Computed values

Formula & Space group & System & Theory & Remark & Result \\
\hline
Ca2Pd3Ge & R-3m & averaged over orientations, single crystal with fully diffuse surfaces & PBEsol + a Boltzmann size-effect model & not checked against measurements; its bulk resistivity comes from a calculation that missed its lab check & resistivity of a 5 nm wide square wire at 295 K 58.3 uOhm cm; resistivity of a 10 nm wide square wire at 295 K 36.3 uOhm cm; resistivity of a 20 nm wide square wire at 295 K 25.0 uOhm cm; resistivity of a 50 nm wide square wire at 295 K 18.3 uOhm cm \\
CuBe & Pm$\bar{3}$m & (110) top surface, current in that plane and perpendicular to [001], single crystal with fully diffuse surfaces & r²SCAN + a Boltzmann size-effect model & not checked against measurements; its bulk resistivity comes from a calculation that missed its lab check & resistivity of a 5 nm wide square wire at 295 K 17.7 uOhm cm; resistivity of a 10 nm wide square wire at 295 K 10.6 uOhm cm; resistivity of a 20 nm wide square wire at 295 K 7.03 uOhm cm \\